* Σ29 (423)[11-2] symmetric tilt grain boundary in fcc Rh: r2SCAN meta-GGA minimum Rh–Rh separation 2.46 Å
* polar orthorhombic ZrO2 whose cation sites are 6.25% Gd and 6.25% Sc, with 3.12% of the O sites vacant to compensate, fully relaxed, single Zr28Gd2Sc2O62 SQS: DFT-LDA (remark: not checked against measurements; a more distorted form of the stress-free polar phase is lower) B_VRH 218 GPa, arithmetic mean of the Voigt and Reuss shear moduli 88 GPa